With r2SCAN, we obtain for N_C (site 2 of 2) in Si3CGe2 (Cm) (1/6 substitution) an electronic density of states near the Fermi level (within about 0.4 eV) of 0.080 states/eV per atom.

Calculations on V_Ni^0 in CoNiSi4 (P-1) (36-atom host supercell) with r2SCAN yield an electronic density of states near the Fermi level (within about 0.4 eV) of 0.183 states/eV per atom.

With PBEsol, we obtain for In2AlP3 (P-3m1) an electronic density of states near the Fermi level (within about 0.4 eV) of 0.407 states/eV per atom.

With LAK, we obtain for Ta_W^0 in TaWS2Se2 (P3m1) (24-atom host supercell) an electronic density of states near the Fermi level (within about 0.4 eV) of 0.436 states/eV per atom.

Calculations on V_Al^0 (site 3 of 6) in TaNbMo2Al12 (Pmmm) (32-atom host supercell) with PBEsol yield an electronic density of states near the Fermi level (within about 0.4 eV) of 0.303 states/eV per atom.

With PBE, we obtain for CuPt-ordered GaAs0.5Sb0.5 (R3m) (remark: doubtful) an electronic density of states near the Fermi level (within about 0.4 eV) of 0.035 states/eV per atom.

With PBE, we obtain for a neutral Mo vacancy (site 1 of 2) in MoN (P63/mmc) (under -1% of biaxial strain in the (0001) plane, 32-atom cell) an electronic density of states near the Fermi level (within about 0.4 eV) of 0.397 states/eV per atom.

With SCAN, we obtain for TiHfCN (P4/mmm) an electronic density of states near the Fermi level (within about 0.4 eV) of 0.288 states/eV per atom.

Calculations on Al_Cu^0 in Pt2CuAl (P4/mmm) (32-atom host supercell) with r2SCAN yield an electronic density of states near the Fermi level (within about 0.4 eV) of 0.206 states/eV per atom.

Calculations on Si substituting for Ge (site 6 of 6) in Ge3C (P3m1) (1 in 24) with LDA (remark: doubtful) yield an electronic density of states near the Fermi level (within about 0.4 eV) of 0.175 states/eV per atom.

With PBE, we obtain for Ti substituting for Y in rock-salt YSb (Fm-3m) (1 in 16) an electronic density of states near the Fermi level (within about 0.4 eV) of 0.235 states/eV per atom.

Calculations on Mo_Ru^0 in V2MoRu (Fm-3m) (32-atom host supercell) with WC yield an electronic density of states near the Fermi level (within about 0.4 eV) of 0.598 states/eV per atom.

With PBE, we obtain for a neutral Ga interstitial in Pt2In3Ga (P-4m2) (24-atom cell) an electronic density of states near the Fermi level (within about 0.4 eV) of 0.395 states/eV per atom.

With PBEsol, we obtain for V_Pd^0 (site 1 of 2) in Pd3Cu (I4/mmm) (32-atom host supercell) (remark: doubtful) an electronic density of states near the Fermi level (within about 0.4 eV) of 1.056 states/eV per atom.

With TPSS, we obtain for C_i^0 in TiNiAl4 (Amm2) (36-atom host supercell) an electronic density of states near the Fermi level (within about 0.4 eV) of 0.459 states/eV per atom.

Calculations on V_Ge^0 (site 5 of 5) in ordered Sn0.125Ge0.875 (Amm2) (32-atom host supercell) with optB88-vdW yield an electronic density of states near the Fermi level (within about 0.4 eV) of 0.187 states/eV per atom.

With PBEsol, we obtain for Mn_Ti in ordered Zr0.5Ti0.5N (P4/mmm) (1/8 substitution) an electronic density of states near the Fermi level (within about 0.4 eV) of 0.406 states/eV per atom, a spin polarization ratio near the Fermi energy of 3.44 %, a total magnetic moment per cell of 4.284 μ_B and a maximum local spin moment of 3.831 μ_B.

With PBE, we obtain for Si_Ge^0 in ordered Sn0.5Ge0.25Si0.25 (R3m) (28-atom host supercell) (remark: doubtful) an electronic density of states near the Fermi level (within about 0.4 eV) of 0.201 states/eV per atom.

With PBEsol, we obtain for H_i^0 in HfN (I4/mmm) (32-atom supercell at -1% (001) epitaxial strain) an electronic density of states near the Fermi level (within about 0.4 eV) of 0.275 states/eV per atom.

Calculations on ordered W0.25Mo0.75N (P-3m1) with LDA yield an electronic density of states near the Fermi level (within about 0.4 eV) of 0.407 states/eV per atom.

With PBEsol, we obtain for Fe_Cu (site 2 of 2) in CdCuO2 (P3m1) (Fe doping level: 25%) an electronic density of states near the Fermi level (within about 0.4 eV) of 0.547 states/eV per atom and a maximum local spin moment of 3.229 μ_B.

With PBE, we obtain for V_Se^0 (next to 2 Mo and 1 Ta) in a sheet of TaMoSe4 (36-atom host supercell) (remark: doubtful) an electronic density of states near the Fermi level (within about 0.4 eV) of 0.439 states/eV per atom.

With PBEsol, we obtain for V_Ti^0 in ordered Zr0.25Ti0.75N (Pm-3m) (32-atom host supercell) an electronic density of states near the Fermi level (within about 0.4 eV) of 0.406 states/eV per atom.

Calculations on In_Ti in Ti (Fm-3m) (1/27 substitution) with PBE yield an electronic density of states near the Fermi level (within about 0.4 eV) of 1.581 states/eV per atom.

With LDA, we obtain for Cl_S (site 1 of 2) in Pt4S2Se3Te3 (P3m1) (Cl doping level: 16.7%) an electronic density of states near the Fermi level (within about 0.4 eV) of 0.362 states/eV per atom.

With rev-vdW-DF2, we obtain for PtNi2Al3 (Cmmm) an electronic density of states near the Fermi level (within about 0.4 eV) of 0.400 states/eV per atom.

Calculations on Hf5ZrN6 (P-6m2) with PBEsol yield an electronic density of states near the Fermi level (within about 0.4 eV) of 0.249 states/eV per atom.

With r2SCAN, we obtain for Li2AgSn (Fm-3m) (remark: doubtful) an electronic density of states near the Fermi level (within about 0.4 eV) of 0.263 states/eV per atom.

Calculations on HfMoCo4 (F-43m) with PBEsol yield an electronic density of states near the Fermi level (within about 0.4 eV) of 1.603 states/eV per atom.

Calculations on Sr2MgReO6 (Fm-3m) with r2SCAN (remark: doubtful) yield an electronic density of states near the Fermi level (within about 0.4 eV) of 0.281 states/eV per atom and a spin polarization ratio near the Fermi energy of 91.07 %.

Calculations on a neutral N vacancy (next to 5 Nb and 1 Ta) in TaNb3N4 (Imm2) (32-atom cell) with r2SCAN yield an electronic density of states near the Fermi level (within about 0.4 eV) of 0.282 states/eV per atom.

With r2SCAN, we obtain for Ge4Si3C (R3m) an electronic density of states near the Fermi level (within about 0.4 eV) of 0.058 states/eV per atom.